scalar-relativistic r²SCAN gives a pair of neutral F and Te atoms in vacuum (lowest electronic state found, the interaction energy over the bare nuclei's repulsion) (remark: not checked against measurements) a screening function (1.1 Å apart) of 0.00706, a screening function (1.2 Å apart) of 0.00424, a screening function (1.3 Å apart) of 0.00232, a screening function (1.4 Å apart) of 0.00102, a screening function (1.5 Å apart) of 0.000169 and a screening function (1.6 Å apart) of -0.000383. r²SCAN+rVV10 gives tetragonal (P42/nmc) Hf0.5Zr0.5O2:Al with Al at a cation-site fraction of 6.25% and compensating V_O at an O-site fraction of 1.56% (clamped to the polar phase's (001) plane at -1% biaxial strain, in its own lowest orientation, one quasi-random Hf15Zr15Al2O63 cell) an effective coordination number of Al of 4.0, a mean bond length of Al of 1.810 Å, an effective coordination number of Hf of 6.2, a mean bond length of Hf of 2.111 Å, an effective coordination number of Zr of 6.7 and a mean bond length of Zr of 2.145 Å. r²SCAN-D4//PBE0-D3(BJ) gives the gas-phase reaction RuCl2(CO)3 → RuCl(CO)3 + Cl (remark: not checked against measurements) a reaction enthalpy at 298 K of 310.7 kJ/mol. HSE06 gives an O vacancy with added H near the interface of amorphous SiO2 on amorphous InGaZnO4 (model 2) (6.6 Å into the amorphous InGaZnO4 from interface 1) (remark: one site in one model; a nearby site is lower; a lower state of another sort isn't counted; a lower structure may be missing; the passivant doesn't stay bonded at the defect; includes a wider rearrangement of the stack; its depth differs with its charge; not checked against measurements) a binding energy (positive if bound) relative to interstitial H 5.0 Å into the amorphous InGaZnO4 (Fermi level at the VBM of amorphous InGaZnO4) of 1.90 eV. r²SCAN+rVV10 predicts that planar-constrained hexagonal h-AlN with 27.1% of the cations replaced by Sc (clamped to the wurtzite phase's (0001) plane at 0% biaxial strain, one quasi-random Al35Sc13N48 cell) (remark: not checked against measurements) has a lattice constant a of 3.229 Å and a lattice constant c of 4.469 Å. detailed balance with unit sticking on r²SCAN+rVV10//rev-vdW-DF2 gives cyclo-CH2CH2CH2CH2CHCH adsorbed on Pt(111) (remark: the same calculation in rev-vdW-DF2 missed its lab check on binding energies) a log10 of the desorption rate constant in s⁻¹ (200 °C) of -1.6, a log10 of the desorption rate constant in s⁻¹ (300 °C) of 1.7 and a log10 of the desorption rate constant in s⁻¹ (400 °C) of 3.9. HSE06 on r²SCAN+rVV10 geometries predicts that silicon-doped ZrO2 in the monoclinic P21/c structure (12.5% of cation sites, layer-by-layer filling of adjoining cation planes perpendicular to the ferroelectric phase's a axis) (stress-free, Zr28Si4O64 cell) (remark: not checked against measurements) has an energy relative to the polar Pca21 phase of -45.3 meV per formula unit. LDA predicts that the layered Ruddlesden-Popper perovskite Sr5Ti4O13 ((001) film clamped to the lattice of SrMoO3, space group Cmc21, the ideal Ruddlesden-Popper cell's axes a ≤ b, single domain at 0 K and fixed strain) (remark: the same calculation in r2SCAN+rVV10 missed its lab check; the cell is polar, so this may be a frozen ferroelectric's response) has a mean static permittivity of 88.9, a static permittivity normal to the film of 34.5, a static permittivity along a of 116, a static permittivity along b of 116 and a static permittivity along c of 34.5. r²SCAN+rVV10 gives one CO2 molecule in Si4O5N2 in the amorphous state (at one cell's lowest site, centred 2.72 Å from the nearest atom of the undisturbed glass, closest contact C to O 2.74 Å, at rest) (remark: a learned potential made the glass; for the intact gas, which may also react with the glass) a Bader charge of the molecule of -0.03 e, a longest bond length in the molecule of 1.172 Å, a largest displacement of an atom of the glass of 0.06 Å and a strain energy of the glass of 0.02 eV. ωB97M-V//ωB97X-D3(BJ) predicts that fragmentation of a free AlBr molecule into the Al⁻ anion and atomic bromine upon electron capture (remark: not checked against measurements) has a thermochemical threshold energy at 0 K of 4.21 eV. PBEsol predicts that ferroelectric orthorhombic (Pca2_1) ZrO2 with 4.69% uncompensated oxygen vacancies (per O site) (stress-free, Zr32O61 cell, uniform polarization reversal through the tetragonal structure) (remark: not checked against measurements) has a switching barrier of 44.9 meV per formula unit, an energy of the reversed state relative to the start, with the dopants left in place of 0.0 meV per formula unit and a spontaneous polarization (half the charge switched along c) of 57.9 μC/cm². r²SCAN with half a core hole gives an O atom (neighbours Ga at 1.86 Å (which has 4 O), Zn at 1.94 Å (4 O), In at 2.21 Å (5 O); 2.61 Å from the defect) at an O vacancy (charge +2; the missing O was bonded to 2 In and 2 Zn; nearest metals Zn at 2.4 Å, In at 2.4 Å, In at 2.4 Å, Zn at 2.9 Å and Zn at 3.4 Å) in amorphous In-Ga-Zn-O (In:Ga:Zn = 1:1:4) (1 eV broadening, energy scale calibrated to ZnO's measured peak) (remark: not checked against measurements; a learned potential made the glass) a peak cross-section of the O K-edge absorption (1st of 2 peaks) of 1.18 Mb and a peak cross-section of the O K-edge absorption (2nd of 2 peaks) of 0.45 Mb. r²SCAN ΔSCF predicts that an O atom (neighbours Ga at 1.87 Å (which has 4 O), Zn at 1.90 Å (3 O), Zn at 1.99 Å (4 O), In at 2.36 Å (5 O); 2.94 Å from the defect) at an O vacancy (charge +2; the missing O was bonded to 1 Ga and 2 Zn; nearest metals Zn at 2.6 Å, Zn at 2.8 Å, Zn at 2.9 Å, Ga at 2.9 Å and Ga at 3.5 Å) in InGaZnO4 in the amorphous state (remark: not checked against measurements; a learned potential made the glass; without the cell's charged background, about 0.2 eV higher per unit of positive charge) has a core-level O 1s binding-energy shift (relative to its element's mean in the defect-free film) of 0.86 eV. B2GP-PLYP-D3(BJ)//ωB97X-D3(BJ) gives the gas-phase ion-pair formation e⁻ + TiCp(NH2)2 → TiCp(NH2)⁺ + NH2⁻ + e⁻ (remark: not checked against measurements) a thermochemical threshold energy at 0 K of 9.23 eV. r²SCAN on HSE06 geometries gives the nitrogen–nitrogen complex (N_O–N_O) in sapphire (Al2O3) (charge +2, spin 1, about C1 symmetry, nucleus: N with 1 N at 1.28 Å and 3 Al at 2.01 to 2.12 Å, part of the defect, 1.28 Å from the atom with the most spin) a quadrupole coupling eQVzz/h of ¹⁴N of -1.69 MHz and a net spin on the atom (in its Voronoi cell) of 0.780 electrons. RPBE gives a Σ33 (225) symmetric [1-10] tilt grain boundary in fcc silver (remark: the same calculation in r2SCAN missed its lab check; a lower structure may exist; may depend on the cell's size) a grain boundary energy of 0.309 J/m².